Simulation summary

crystal, symmetry, case, method, result
AgAuLa2, "Pmn21, No. 31", -, SevenNet-l3i5 (machine-learned potential), shear sound speed (polycrystalline) 1.093 km s⁻¹; Debye temperature derived from elastic moduli 120.7 K
As2K2OSc2, "I4/mmm, No. 139", "neutral arsenic self-interstitial (As_i), 35-atom cell", r2SCAN, calculated ε(lowest unoccupied) − ε(highest occupied) 0.000 eV